* triclinic InRhVO6 in P-1, #2: r2SCAN (remark: the magnetic order is undecided) net moment 0.11 μB/atom
* orthorhombic ZrMnNi in Amm2, #38: r2SCAN net moment 0.86 μB/atom